DFT results

Compound  Space group  Case  Method  ρλ along the c-axis [10⁻¹⁶ Ω m²]
Ni₂HfSi₂  I4/mmm  -  PBEsol  7.107
ZnAu₂Cu  P4/mmm  -  r²SCAN  9.568
In₂AuPd₂  P3m1  -  r²SCAN  16.82
Ti4Pd  I4/mmm  -  PBEsol  14.04
InAuBaGe₂  I4̄m2  -  r²SCAN  39.27
Zn₂Pd₃Mo  P4/mmm  -  r²SCAN  13.99
In₃Ni₂  P3̄m1  -  vdW-DF2  20.21
SrLaPt2As2  P-3m1  -  r²SCAN  1332
Pd₅Pt  P6̄m2  -  r²SCAN  8.353
V₂SiSb₃  P4̄m2  -  r²SCAN  47.57
ordered Ba₂Sb₀.₅As₀.₅  P4/mmm  -  r²SCAN  38.05
Cu2GaGe3  P-4m2  -  PBEsol  9.312
Nb2Zn  P4/nmm  -  PBEsol  16.56
AlY₃Mg₂  P3̄m1  in the unit cell of Mg₂Y₃In  PBEsol  17.73
Zn₂Nb₃  I4/mmm  in the unit cell of Nb₃Au₂  PBEsol  10.91
TaSiSb  P4/nmm  -  r²SCAN  49.21